DFT results

[r²SCAN+rVV10] AgPO3 (silver(I) metaphosphate) (P2_12_12_1), no spin: crystal density = 4.84 g/cm^3, cohesive energy (E_coh) = 4.76 eV atom⁻¹
[r²SCAN+rVV10, from the Fermi surface] Mo2BaAs2 (P-6m2): average Drude plasma frequency = 1.54 eV